{"formula": "tetragonal Cu2MgSnTe4", "sg": "I-42m", "xc": "r2SCAN", "lattice thermal conductivity along a at 300 K by the Boltzmann equation in r2SCAN [W/(m K)]": 6.40, "lattice thermal conductivity along b at 300 K by the Boltzmann equation in r2SCAN [W/(m K)]": 6.40, "lattice thermal conductivity along c at 300 K by the Boltzmann equation in r2SCAN [W/(m K)]": 5.34, "free path beyond which half of the heat is carried at 300 K by the Boltzmann equation in r2SCAN [nm]": 112.7, "mean lattice thermal conductivity with one isotope of each element at 300 K by the Boltzmann equation in r2SCAN [W/(m K)]": 6.15, "share of the heat-carrying phonons' scattering that is by four-phonon collisions at 300 K by the Boltzmann equation in r2SCAN [%]": 18.1}
{"formula": "cubic MgPdBi", "sg": "F-43m", "xc": "r2SCAN+rVV10", "volume [Å³/atom]": 22.2}
{"formula": "tetragonal Li2ZnSiTe4", "sg": "I-42m", "case": "carriers: electrons", "xc": "HSE06 with spin-orbit coupling where it matters, over all directions", "mean electron mass [m_e]": 0.29}
{"formula": "Fe5Al6", "sg": "I4/mmm", "xc": "r2SCAN+rVV10", "bulk modulus [GPa]": 126}